Calculated properties

Q: What does HSE06 give for C15b MgLaNi4?
A: The DOS near EF (about ±0.2 eV) is 0.466 states/eV per atom.